FeMnLaCaO₆ (Pc) by r2SCAN+U => calculated least direct gap slope with log volume -2.89 eV, log moment slope with log volume 0.12, hydrostatic bulk modulus 186 GPa